Simulation summary

formula, symmetry, method, density ρ [g/cm^3], experiment
NaAlSiO4, #198, r2SCAN meta-GGA, 2.39, "NaAlSiO4 (nepheline, hexagonal, P63): density = 2.619 g/cm³"
Ca2GaBiAs (calcium gallium bismuth arsenide), #11, r2SCAN+rVV10, 5.09, -